## MoS2, freestanding sheet
HSE results
theoretical widest DOS gap near the Fermi level E_F: 2.394 eV
theoretical occupied-unoccupied gap: 2.394 eV

## ThCr2Si2-type Rh2BaAs2, Pt substitutional on Rh (PtRh), 10% Pt doping
r²SCAN results
mean density of states in a window of roughly ±0.4 eV centred on E_F: 0.670 states/eV per atom

## ZnMg3O4 in Pm-3m, no. 221
GGA-PBEsol results
formation energy from the elements: -2.4 eV/atom

## MoReS2Te2 in Imm2, As substituting for Te (next to 2 Mo and 1 Re), 12.5% As
GGA-PBEsol results
mean density of states in a window of roughly ±0.4 eV centred on E_F: 0.351 states/eV per atom

## Mg2Cu3Ag in R-3m
PET-OMat-S (machine-learned potential) results
remark: doubtful: the cell and its end members may not have kept one structure
formation energy referenced to the Fd-3m phases of MgCu2 and MgAg2: 19.94 meV atom⁻¹

## GaAlIn8Sb10 in Cm, no. 8
GGA-PBE results
formation energy referenced to the Imm2 phases of In4GaSb5 and In4AlSb5: 0.151 meV atom⁻¹

## GeSiO4(001) surface in P-42_1m, no. 113, 11.1 Å thin film
optB88-vdW results
remark: doubtful: it includes the strain energy of another functional's geometry
specific surface energy: 2.5 J/m2

## AgAu2Zr5Hf(100) surface in Fmm2, no. 42, 4.6 Å thin film
GGA-PBEsol results
specific surface energy: 1.8 J/m2

## SnZnMgGeO6 in R3, no. 146
GGA-PBEsol results
crystal density: 5.884 g/cm³
nearest-neighbor distance averaged over all atoms: 1.951 Å
a-axis lattice constant: 5.150 Å
unit-cell edge length c: 13.90 Å
Sn–neighbour distance averaged over the 6 closest atoms: 2.070 Å
Ge–neighbour distance averaged over the 6 closest atoms: 1.931 Å

## Sb3GaSeS3Te2 in Cm, no. 8, freestanding sheet, number of layers: 1
PBEsol+D3(BJ) results
theoretical smallest direct gap: 0.642 eV

## Al2O3 in R3m, P substituting for O (site 2 of 3), 1 in 21
GGA-PBEsol results
a-axis lattice constant: 3.077 Å
unit-cell edge length c: 17.63 Å
average distance from the dopant site to its 4 nearest neighbors: 2.296 Å
volume change per atom: 5.894 %

## TiHf2SiO8 in Imm2, no. 44
GGA-PBE results
orientationally averaged effective hole mass (harmonic average): 1.822 m_e

## SnIn in C2/m, no. 12
PET-OMat-S (machine-learned potential) results
mean atomic volume: 28 A^3/atom

## Sn2CGe in Cm, no. 8, Ga substitutional on Sn (GaSn) (next to 1 C), 1 out of 18
GGA-PBE results
a-axis lattice constant: 13.05 Å
lattice constant b: 3.894 Å
unit-cell edge length c: 11.47 Å
mean dopant–nearest-neighbour distance: 2.039 Å
volume change per atom: -1.628 %

## pyrite CoS2, Se substitutional on S (SeS), 12.5% Se doping
optB88-vdW results
remark: doubtful
net spin magnetisation per cell: 2.947 Bohr magnetons

## Mg(0001) surface in R-3m, no. 166, 5.2 Å thin film
GGA-PBEsol results
remark: doubtful
mean density of states in a window of roughly ±0.2 eV centred on E_F: 0.568 states/eV per atom